{"compound": "insertion WOCl₄(g) + SiH₂(g) → WO(SiH₂Cl)Cl₃(g)", "method": "ωB97X-D3(BJ)", "W Hirshfeld charge (product) [e]": 0.56, "Si Hirshfeld charge (product) [e]": 0.21}
{"compound": "clean (110) facet of W", "system": "reaction HfCp(NMe2)3 → C11H22HfN3* + H* (by C-H scission; HfCp(NMe2)3 = (cyclopentadienyl)tris(dimethylamido)hafnium) at a full inhibitor layer of thiophene (bound by thiophene → C4H4S*; 2.7 per nm²), 1.48 nm² cell, gas at 10 Pa", "method": "transition-state theory on rev-vdW-DF2//r²SCAN+rVV10", "remark": "not checked against measurements; a product has no bond to the surface, and might desorb; assumes that the H is carried off; with estimated vibrations", "log₁₀ of the net reaction rate per surface site (s⁻¹) at 150 °C, side reactions ignored": -9.0, "log₁₀ of the net reaction rate per surface site (s⁻¹) at 250 °C, side reactions ignored": -8.6, "log₁₀ of the net reaction rate per surface site (s⁻¹) at 350 °C, side reactions ignored": -8.4}
{"compound": "β-phase Si₃N₄ (0001) surface with areal densities of 6.0 NH₂/nm² and 6.0 NH/nm²", "system": "band of the symmetric N-H stretch of weakly hydrogen-bonded NH2 bonded to Si (the lower in wavenumber of 2 such; 2 modes per cell) at the reacting site after the step N-H* + MoCl5 → N-MoCl4* + HCl, 1.5 nm² cell", "method": "rev-vdW-DF2", "remark": "not checked against measurements; the product may have lower forms", "infrared band strength per cell for out-of-plane polarisation [km/mol]": 55}
{"compound": "HfBr4 adsorbed on Si(100)-(2×1), with one H on each dimer atom", "system": "coverage 0.85 per nm², intact", "method": "ωB97M-V//r²SCAN+rVV10", "remark": "not checked against measurements", "adsorbate binding energy Eb (more negative = stronger binding) [eV]": -0.60}
{"compound": "BaAg₂Sn₂", "space_group": "I4/mmm", "system": "r2SCAN structure", "method": "r²SCAN with spin–orbit coupling + Boltzmann transport with a constant mean free path", "remark": "the same calculation in r2SCAN missed its lab check", "295 K ordinary Hall coeff. (low field, B along a, − for electrons, + for holes) [×10⁻¹⁰ m³/C]": 1.00, "295 K low-field ordinary Hall coefficient (B along c, electrons negative, holes positive) [×10⁻¹⁰ m³/C]": -0.601, "low-field ordinary Hall constant at 295 K, averaged over field directions (positive if hole-like) [×10⁻¹⁰ m³/C]": 0.466}
{"compound": "loss of one H atom from adsorbed C₂H₂ to the Ni/Si-terminated NiSi(111) surface, leaving CHC* and H*", "method": "harmonic transition-state theory on optB88-vdW//rev-vdW-DF2", "remark": "the same calculation in rev-vdW-DF2 missed its lab check on barriers", "log10 k_fwd (s⁻¹) at 200 °C": -5.2, "log10 k_fwd (s⁻¹) at 300 °C": -1.9, "log10 k_fwd (s⁻¹) at 400 °C": 0.4, "300 °C reverse rate constant per site at unit coverages, log10(k/s⁻¹)": 3.2, "reactive sticking coefficient at 300 °C (log10)": 0.0}
{"compound": "α-GeTe", "space_group": "R3m", "system": "interstitial Au", "method": "r²SCAN+rVV10 with HSE06 band edges", "remark": "a lower state may be missing; a further charge may be stable; this method missed its lab check", "highest stable defect charge state [e]": 1, "lowest stable defect charge state [e]": 0.00}
{"compound": "a-SiO₂ with a surface OH coverage of 4.1 per nm²", "system": "bis(ethylcyclopentadienyl)ruthenium adsorbed on a full inhibitor layer of methanesulfonic acid (bound by MeSO3H + OH* → CH3SO3* + H2O; 3.4 per nm²), less one molecule per cell,, 1.45 nm² cell, gas at 10 Pa", "method": "transition-state theory on optB88-vdW//r²SCAN+rVV10", "remark": "not checked against measurements; one patch of a glass that a learned potential made; the slab has a lower form; with estimated vibrations", "log10 of the equilibrium fractional coverage of the molecular (non-dissociated) precursor state at 250 °C, ignoring its reactions": -4.1}
{"compound": "Mo", "space_group": "Im-3m", "system": "free-standing 2.37 nm thick (100) film, 15 atomic layers, 300 K, current along [001], by projection on atomic spheres", "method": "r2SCAN", "fraction of the ballistic conductance carried by layer 1 from the top [%]": 16.4, "fraction of the ballistic conductance carried by layer 2 from the top [%]": 3.9, "fraction of the ballistic conductance carried by layer 3 from the top [%]": 6.9, "fraction of the ballistic conductance carried by layer 4 from the top [%]": 4.0, "fraction of the ballistic conductance carried by layer 5 from the top [%]": 5.8, "fraction of the ballistic conductance carried by layer 6 from the top [%]": 4.5}
{"compound": "the reaction chain-C6* → CCCCC* + C* on Al/Ni-terminated NiAl(110)", "system": "chain-C6: a chain of bare carbon atoms", "method": "optB88-vdW//rev-vdW-DF2", "remark": "not checked against measurements", "reaction energy E_rxn, non-interacting separate adsorbates [eV]": 0.10}
{"compound": "amorphous oxide with a metal composition of In:Ga:Zn = 10:1:1", "system": "H atom (neighbours In at 1.84 Å (which has 5 O), In at 2.12 Å (5 O); nearest O at 2.61 and 2.63 Å) at interstitial H (charge -1; as H on metal; nearest metals In at 1.8 Å, In at 2.1 Å, In at 2.8 Å, In at 2.8 Å and In at 2.8 Å)", "method": "HSE06 on r²SCAN geometries", "remark": "such values missed their lab check, which had only other elements; a learned potential made the glass; usually not the lowest form at this charge", "C_Q (e²qQ/h) of ²H [MHz]": 0.040, "electric field gradient asymmetry parameter": 0.56}
{"compound": "4-layer stack of GaSe in AbbA BccB AbbA BccB stacking", "system": "sites lettered from the bottom, anions in capitals", "method": "r²SCAN+rVV10", "perpendicular separation of neighbouring atomic planes across the gap between layers 1 and 2 from the bottom [Å]": 3.314, "perpendicular separation of neighbouring atomic planes across the gap between layers 2 and 3 from the bottom [Å]": 3.305, "perpendicular separation of neighbouring atomic planes across the gap between layers 3 and 4 from the bottom [Å]": 3.315}
{"compound": "Pca2₁ HfO₂ with 6.25% Gd on cation sites, compensated by vacancies on 1.56% of O sites", "system": "(111) film at +1% biaxial strain, one quasi-random Hf30Gd2O63 cell", "method": "r²SCAN+rVV10", "remark": "not checked against measurements", "a-axis lattice constant [Å]": 5.269, "b-axis lattice parameter [Å]": 5.059, "lattice constant c [Å]": 5.096}
{"compound": "Ga-Zn-O in the amorphous phase (Ga:Zn at. ratio 1:1)", "system": "O atom (bonded to 1 Ga and 2 Zn at 1.81 to 1.92 Å), defect-free, quenched sample 2", "method": "LAK on r²SCAN geometries", "remark": "such values missed their lab check; a learned potential made the glass; the sign means little, as η is near 1", "electric quadrupole coupling constant C_Q of the O-17 nucleus [MHz]": 4.15}
{"compound": "the gas-phase reaction BCl2(OSiH3) → BCl2 + OSiH3", "method": "ωB97M-V//PBE0-D3(BJ)", "remark": "not checked against measurements", "bond-breaking enthalpy at 298 K [kJ mol⁻¹]": 626.6, "Gibbs free energy of reaction at 298 K and 1 bar [kJ mol⁻¹]": 576, "Gibbs free energy of reaction at 500 K and 1 bar [kJ mol⁻¹]": 540, "Gibbs free energy of reaction at 700 K and 1 bar [kJ mol⁻¹]": 504}
{"compound": "a shorted capacitor of polar (Pca21) Hf0.5Zr0.5O2 (111) between V-ended VN(111) electrodes", "system": "6 cation planes thick, ordered alloy, rock-salt VN strained to fit the film, abrupt single-domain model, polarization counted from cubic fluorite, at the interface that the polarization points toward", "method": "r²SCAN+rVV10", "remark": "not checked against measurements; the electrode is strained by up to 6.9%; an electrode reconstructed", "number of contacts from film Zr to electrode V, normalized by interface area [per nm²]": 17.7, "shortest contact distance between film Zr and electrode V atoms [Å]": 2.82, "average Zr(film)–V(electrode) bond length [Å]": 3.33}